{"compound": "TaIrCo₄", "space_group": "F-43m, no. 216", "method": "PBEsol+DMFT", "largest lasting moment of a d shell in the paramagnet [μB]": 0.522, "largest instantaneous moment of a d shell [μB]": 1.518, "mass enhancement of the quasiparticles": 1.707}
{"compound": "Li₂HPS₄", "space_group": "P1, no. 1", "system": "[100] axis strained uniaxially by -3%", "method": "DFT (r2SCAN)", "volume [Å³/atom]": 19}
{"compound": "Kr", "space_group": "Fm-3m, no. 225", "method": "r²SCAN+rVV10", "volume [Å³/atom]": 43}
{"compound": "γ-Ni₂SiO₄", "method": "r²SCANh", "calculated band gap [eV]": 3.9}
{"compound": "TiSHCl", "space_group": "R3m", "system": "-1.6% biaxial strain in the (0001) plane", "method": "rVV10", "mean electron effective mass [m_e]": 1.46}
{"compound": "SnSb4Se7", "space_group": "P-3m1", "method": "optB88-vdW", "remark": "doubtful: so small a gap may close between the k-points", "calculated band gap [eV]": 0.1}
{"compound": "Y5TiZn6", "space_group": "Immm", "method": "DFT (PBEsol)", "density of states within about 0.4 eV of the Fermi level [states/eV per atom]": 0.894}
{"compound": "CaIn₂Sb", "space_group": "P4/mmm, no. 123", "method": "DFT (PBEsol)", "formation energy [eV/atom]": -0.4}
{"compound": "Sb₂SeS₂", "system": "sheet, strained -1.5% along both in-plane axes", "method": "DFT (r2SCAN)", "ionization energy [eV]": 5.4}
{"compound": "Pb2Zn2SSe3", "space_group": "R3m", "system": "on the lattice of Pb2Cd2SSe3", "method": "DFT (PBEsol)", "calculated smallest direct gap [eV]": 1.141}
{"compound": "RbAuF6", "space_group": "R-3m", "method": "DFT (PBEsol)", "remark": "doubtful: two programs disagree under PBEsol", "calculated smallest direct gap [eV]": 2.205}
{"compound": "CoPt₂Cu₃", "space_group": "Pmmm, no. 47", "method": "DFT (r2SCAN)", "calculated band gap [eV]": 0.0}
{"compound": "Hg₃Zn₄Te₇", "space_group": "R3m, no. 160", "system": "-4.5% equibiaxial strain in (0001)", "method": "DFT (PBEsol)", "energy relative to the unstrained cell [meV/atom]": 35.00, "mean in-plane stress, positive in tension [GPa]": -4.157}
{"compound": "V4CrMn3", "space_group": "P4/mmm", "method": "PET-OMat-S (machine-learned potential)", "volume [Å³/atom]": 12}
{"compound": "Gd₃SnO", "space_group": "Pm-3m, no. 221", "method": "hybrid DFT (HSE06)", "remark": "doubtful: it includes the strain energy of another functional's geometry", "formation energy [eV/atom]": -1.5}
{"compound": "Mn₃Ag₂", "space_group": "I4/mmm, no. 139", "method": "hybrid DFT (HSE06)", "density of states within about 0.2 eV of the Fermi level [states/eV per atom]": 0.417, "spin polarisation near the Fermi level [%]": -36.99, "largest spin moment on one atom [μB]": 4.442}
{"compound": "Hf₂FeN", "space_group": "P6₃/mmc, no. 194", "method": "rVV10", "calculated band gap [eV]": 0.0}
{"compound": "IrCo3Ni3", "space_group": "R3m", "method": "DFT (PBEsol)", "net magnetic moment [μB/atom]": 1.0}
{"compound": "HfCuPb", "space_group": "Pnma", "method": "DFT (r2SCAN)", "remark": "doubtful", "extinction coefficient at 589 nm": 2.929}
{"compound": "Hf₅Fe₄Au", "space_group": "P4/mmm, no. 123", "method": "MACE-MPA-0 (machine-learned potential)", "elastic constant C44 [GPa]": 49.48, "Poisson's ratio (Hill average)": 0.315, "longitudinal speed of sound in a polycrystal [km/s]": 4.033, "transverse speed of sound in a polycrystal [km/s]": 2.098, "elastic Debye temperature [K]": 275.6}
{"compound": "MoRu6Co3", "space_group": "P3m1", "method": "r²SCAN+rVV10", "density of states within about 0.2 eV of the Fermi level [states/eV per atom]": 0.874, "spin polarisation near the Fermi level [%]": -21.67, "largest spin moment on one atom [μB]": 1.940}
{"compound": "CPb3", "space_group": "Pmmn", "method": "DFT (r2SCAN)", "density of states within about 0.2 eV of the Fermi level [states/eV per atom]": 0.436}
{"compound": "Gd₂AgZn", "space_group": "P4/mmm, no. 123", "system": "+2% biaxial strain in (001), no Poisson relaxation", "method": "MS-B86bl", "net magnetic moment [μB/atom]": 3.7}
{"compound": "SiCl3At", "space_group": "Pmn21", "system": "on the lattice of SiBr3At", "method": "HSE06+D3", "remark": "doubtful", "hole mass (harmonic mean over directions) [m_e]": 4.921}